Simulation summary

According to r²SCAN ΔSCF, an In atom (with a share of the trapped electrons; neighbours O at 2.11, 2.12, 2.17 and 2.19 Å; nearest metal Ga at 2.91 Å; 2.16 Å from the defect) at an O vacancy (charge 0; the missing O was bonded to 2 In and 1 Ga; nearest metals Ga at 1.6 Å, In at 2.2 Å, In at 2.6 Å, Ga at 3.0 Å and In at 3.6 Å) in a-InGaO (In:Ga = 3:1) (remark: not checked against measurements; a learned potential made the glass) has a ΔE_B(In 3d) with respect to the pristine-film In average of -0.37 eV.

According to LAK ΔSCF on r²SCAN geometries, an In atom (with a share of the trapped electrons; neighbours O at 2.11, 2.16, 2.25, 2.34 and 2.62 Å; nearest metal In at 2.98 Å; 2.4 Å from the defect) at an O vacancy (charge 0; the missing O was bonded to 4 In; nearest metals In at 2.0 Å, In at 2.1 Å, In at 2.3 Å, In at 2.4 Å and In at 3.5 Å) in a-InZnO (In:Zn = 5:1) (remark: not checked against measurements; a learned potential made the glass; it may ionize in a larger cell) has a ΔE_B(In 3d) with respect to the pristine-film In average of -0.54 eV.

According to HSE06 ΔSCF on r²SCAN geometries, an In atom (with a share of the trapped electrons; neighbours O at 2.11, 2.12, 2.14 and 2.31 Å; nearest metal Ga at 2.75 Å; 1.92 Å from the defect) at an O vacancy (charge 0; the missing O was bonded to 3 In and 1 Ga; nearest metals Ga at 1.6 Å, In at 1.9 Å, In at 2.4 Å, In at 2.4 Å and Ga at 3.5 Å) in amorphous multicomponent oxide with In, Ga and Zn cations in a mole ratio of 2:1:2 (remark: not checked against measurements; a learned potential made the glass) has a ΔE_B(In 3d) with respect to the pristine-film In average of -0.09 eV.

According to HSE06 ΔSCF on r²SCAN geometries, an In atom (neighbours O at 2.03, 2.09, 2.10, 2.16 and 2.37 Å; nearest metal In at 3.09 Å; 2.66 Å from the defect) at interstitial H (charge +1; as a hydroxyl; nearest metals In at 2.6 Å, In at 2.6 Å, In at 2.7 Å, In at 2.8 Å and Zn at 3.5 Å) in amorphous multicomponent oxide with In, Ga and Zn cations in a mole ratio of 5:1:6 (remark: not checked against measurements; a learned potential made the glass; includes a lasting rearrangement of the glass; without the cell's charged background, about 0.2 eV higher per unit of positive charge) has a ΔE_B(In 3d) with respect to the pristine-film In average of 0.29 eV.

At the HSE06 ΔSCF on r²SCAN geometries level, an In atom (with a share of the trapped electrons; neighbours O at 2.19 and 2.36 Å; nearest metal Zn at 3.13 Å; 3.46 Å from the defect) at interstitial H (charge -1; as a hydroxyl; nearest metals Zn at 2.4 Å, Ga at 2.7 Å, In at 2.8 Å, In at 2.9 Å and Zn at 3.3 Å) in amorphous InGaZnO₄ (a-InGaZnO₄) (remark: not checked against measurements; a learned potential made the glass; metals trap two of the electrons, and in HSE06 such forms are almost never as stable as charge +1; includes a lasting rearrangement of the glass; without the cell's charged background, about 0.2 eV higher per unit of positive charge) shows a ΔE_B(In 3d) with respect to the pristine-film In average of -0.34 eV.

According to HSE06 ΔSCF, an In atom (bonded to 4 O at 2.07 to 2.42 Å and 1 N at 2.10 Å; bonded to the added N; 2.3 Å into the amorphous In2O3 from the interface) at an O vacancy with added NH (charge 0; 1.0 Å into the amorphous In2O3 from the interface) in a stack of amorphous In₂O₃ capped with amorphous HfO₂ (remark: atoms' shifts narrowly missed their lab check; one small model of the interface) has an In 3d BE shift vs. the same atom without the defect of -0.15 eV.

According to LAK ΔSCF on r²SCAN geometries, an In atom (neighbours O at 2.05, 2.06, 2.09, 2.22 and 2.36 Å; nearest metal Zn at 3.21 Å) in a-InZnO (In:Zn = 1:1) (defect-free, quenched sample 4) (remark: not checked against measurements; a learned potential made the glass) has a ΔE_B(In 3d) with respect to the pristine-film In average of 0.30 eV.

At the r²SCAN ΔSCF level, an In atom (neighbours O at 2.05, 2.09, 2.12, 2.20 and 2.22 Å; nearest metal Ga at 3.10 Å) in a-InGaO (In:Ga = 2:1) (defect-free, quenched sample 2) (remark: not checked against measurements; a learned potential made the glass) shows a ΔE_B(In 3d) with respect to the pristine-film In average of -0.02 eV.

At the r²SCAN ΔSCF level, an In atom (with a share of the trapped electrons; neighbours O at 2.15, 2.24, 2.24, 2.30 and 2.44 Å; nearest metal Ga at 2.68 Å; 2.86 Å from the defect) at interstitial H (charge -1; as a hydroxyl; nearest metals Ga at 2.4 Å, Ga at 2.5 Å, Ga at 2.5 Å, Ga at 2.8 Å and In at 2.9 Å) in a-InGaO (In:Ga = 1:1) (remark: not checked against measurements; a learned potential made the glass; it may ionize in a larger cell; metals trap two of the electrons, and in HSE06 such forms are almost never as stable as charge +1; includes a lasting rearrangement of the glass; without the cell's charged background, about 0.2 eV higher per unit of positive charge) shows a ΔE_B(In 3d) with respect to the pristine-film In average of -0.70 eV.

At the r²SCAN ΔSCF level, an In atom (neighbours O at 2.04, 2.11, 2.11, 2.14 and 2.17 Å; nearest metal In at 3.10 Å; 2.07 Å from the defect) at an O vacancy (charge +2; the missing O was bonded to 3 In; nearest metals In at 2.1 Å, In at 2.1 Å, In at 2.3 Å, In at 3.5 Å and In at 3.6 Å) in amorphous In₂O₃ (a-In₂O₃) (remark: not checked against measurements; a learned potential made the glass; includes a lasting rearrangement of the glass; without the cell's charged background, about 0.2 eV higher per unit of positive charge) shows a ΔE_B(In 3d) with respect to the pristine-film In average of -0.17 eV.

According to HSE06 ΔSCF on r²SCAN geometries, a metal with a share of the trapped electrons at interstitial H (charge -1; with two electrons trapped on metals) in amorphous In-Ga-Zn oxide (In:Ga:Zn = 1:3:6) (remark: not checked against measurements; a learned potential made the glass; without the cell's charged background, about 0.2 eV higher per unit of positive charge; some sites may ionize in a larger cell; some sites include a lasting rearrangement of the glass; most sites are probably less stable than at charge +1) has a site-averaged In 3d CLS (11 In sites, site BE minus mean In BE in the defect-free film) of -0.59 eV, an In 3d CLS (min. of 11 In sites, site BE minus average In BE in the defect-free film) of -1.18 eV, an In 3d core-level binding energy shift relative to the In average in the defect-free film (maximum over 11 sites where the atom is In) of -0.06 eV, a site-averaged Zn 2p CLS (10 Zn sites, site BE minus mean Zn BE in the defect-free film) of -0.17 eV, a Zn 2p CLS (min. of 10 Zn sites, site BE minus average Zn BE in the defect-free film) of -1.30 eV and a Zn 2p core-level binding energy shift relative to the Zn average in the defect-free film (maximum over 10 sites where the atom is Zn) of 0.41 eV.

At the r²SCAN ΔSCF level, an In atom (neighbours O at 2.06, 2.12, 2.17, 2.20 and 2.25 Å; nearest metal Zn at 3.04 Å; 2.66 Å from the defect) at interstitial H (charge +1; as a hydroxyl; nearest metals Zn at 2.4 Å, In at 2.7 Å, In at 2.7 Å, In at 2.7 Å and Ga at 3.4 Å) in amorphous In-Ga-Zn oxide (In:Ga:Zn = 3:1:2) (remark: not checked against measurements; a learned potential made the glass; without the cell's charged background, about 0.2 eV higher per unit of positive charge) shows a ΔE_B(In 3d) with respect to the pristine-film In average of -0.02 eV.

According to r²SCAN ΔSCF on HSE06 geometries, an In atom (bonded to 7 O at 2.16 to 2.44 Å; 2.4 Å into the amorphous InGa3Zn2O8 from the interface) in a stack of amorphous InGa₃Zn₂O₈ capped with amorphous HfO₂ (remark: atoms' shifts narrowly missed their lab check; one small model of the interface) has an In 3d core-level shift with respect to the mean binding energy in the a-InGa₃Zn₂O₈ interior of 0.18 eV.

According to HSE06 ΔSCF, an In atom (bonded to 5 O at 2.04 to 2.47 Å and 1 F at 2.19 Å; bonded to the added F; at the interface) at an O vacancy with added 2 F (charge 0; 2.0 Å into the amorphous InGaZnO4 from the interface) in a stack of a-SiO₂ on a-InGaZnO₄ (model 2) (remark: atoms' shifts narrowly missed their lab check; one small model of the interface) has an In 3d BE shift vs. the same atom without the defect of 0.51 eV.

According to LAK ΔSCF on r²SCAN geometries, an In atom (with a share of the trapped electrons; neighbours O at 2.13, 2.24 and 2.26 Å; nearest metal Zn at 2.66 Å; 2.48 Å from the defect) at interstitial H (charge -1; as a hydroxyl; nearest metals Zn at 2.4 Å, Zn at 2.4 Å, In at 2.5 Å, In at 2.6 Å and Zn at 3.4 Å) in a-InZnO (In:Zn = 1:3) (remark: not checked against measurements; a learned potential made the glass; it may ionize in a larger cell; metals trap two of the electrons, and in HSE06 such forms are almost never as stable as charge +1; without the cell's charged background, about 0.2 eV higher per unit of positive charge) has a ΔE_B(In 3d) with respect to the pristine-film In average of -0.60 eV.

At the HSE06 ΔSCF on r²SCAN geometries level, an In atom (neighbours O at 2.06, 2.06, 2.06, 2.10 and 2.40 Å; nearest metal In at 3.17 Å; 2.39 Å from the defect) at an O vacancy (charge +2; the missing O was bonded to 3 In; nearest metals In at 1.7 Å, In at 2.3 Å, In at 2.4 Å, In at 3.1 Å and In at 3.3 Å) in amorphous multicomponent oxide with In, Ga and Zn cations in a mole ratio of 10:1:1 (remark: not checked against measurements; a learned potential made the glass; includes a lasting rearrangement of the glass; without the cell's charged background, about 0.2 eV higher per unit of positive charge) shows a ΔE_B(In 3d) with respect to the pristine-film In average of -0.06 eV.